Computed values

Q: What does r2SCAN+SOC give for rhombohedral Ga₂InAu₄(10-11) [#166] (slab thickness = 3.6 Å)?
A: The theoretical energy gap is 0.00 eV.

Task: estimate the r2SCAN+SOC result for orthorhombic Cu₄La₂CaSi₄ [#71].
Answer: density of states within about 0.4 eV of the Fermi energy 0.412 states/eV per atom

Task: estimate the HSE06 result for orthorhombic Mg₂CaAsP [#65].
Answer: E_f -0.85 eV per atom

Q: What does optB88-vdW give for neutral interstitial Se (Seᵢ) in tetragonal Li₄SSe [#123] (relative to the pure elements, supercell of 48 atoms) (remark: doubtful: it includes the strain energy of another functional's geometry)?
A: The defect formation energy is 1.98 eV.

Q: What does rVV10 give for rhombohedral ErHCl [#166]?
A: The total magnetic moment per atom is 0.89 Bohr magnetons per atom.

Task: estimate the HSE12 result for tetragonal BiHfMg [#139].
Answer: density of states within about 0.4 eV of the Fermi energy 0.333 states/eV per atom

Q: What does r²SCAN give for orthorhombic PdRu₆Nb₅(001) [#71] (slab thickness = 19.1 Å)?
A: The density of states within about 0.2 eV of the Fermi energy is 0.647 states/eV per atom.

Q: What does optB86b-vdW give for rhombohedral WZr₂Hf₂C₅ [#160]?
A: The density of states within about 0.4 eV of the Fermi energy is 0.231 states/eV per atom.

Task: estimate the HSE06 result for orthorhombic TaZn₂N₃(100) [#36] (slab thickness = 14.6 Å).
Answer: theoretical minimum direct band gap 3.703 eV

Task: estimate the HSE06 result for a neutral Sn vacancy (V(Sn)) in cubic SnNbK₂O₆ [#225] (40-site supercell).
Answer: density of states within about 0.4 eV of the Fermi energy 0.220 states/eV per atom

Task: estimate the PET-MAD-S 1.6 (machine-learned potential) result for a neutral S vacancy (V(S)) (site 3 of 4) in monoclinic WSTe [#8] (relative to the pure elements, supercell of 24 atoms) (remark: doubtful: it includes the strain energy of another functional's geometry).
Answer: defect formation energy 3.33 eV

Task: estimate the HSE06 result for a neutral Mg vacancy (V(Mg)) in tetragonal RuMgAs [#129] (24-site supercell).
Answer: density of states within about 0.4 eV of the Fermi energy 0.330 states/eV per atom